Calculated properties

At the PET-OMAD-S (machine-learned potential) level, TiRuCN (R3m) (remark: without LO-TO splitting) shows a highest optical phonon frequency at Γ of 691 1/cm.
According to MACE-MPA-0 (machine-learned potential), Ba$_3$HfNb$_2$O$_9$ (No. 123) (remark: without LO-TO splitting) has a highest optical phonon frequency at Γ of 646 1/cm.